Simulation summary

[r²SCAN] monoclinic HfO2 in P21/c, interstitial H, charge +1, C1 symmetry, atom: the defect's H, with 1 O and 1 Hf as neighbours: highest local vibrational mode (LVM) frequency with only this atom allowed to move = 3387 cm^-1, Einstein-oscillator wavenumber ν̃_E for one atom vibrating along its second-stiffest axis in an otherwise rigid lattice = 923 cm^-1, Einstein wavenumber along the softest principal axis (all other atoms fixed) = 751 cm^-1
[r²SCAN] AlN, H in an interstitial position neighboring a vacancy on the N sublattice, charge +2, C3v symmetry, atom: the defect's H, with 3 Al as neighbours (remark: the H fills the vacancy): highest local vibrational mode (LVM) frequency with only this atom allowed to move = 918 cm^-1, Einstein-oscillator wavenumber ν̃_E for one atom vibrating along its second-stiffest axis in an otherwise rigid lattice = 915 cm^-1, Einstein wavenumber along the softest principal axis (all other atoms fixed) = 852 cm^-1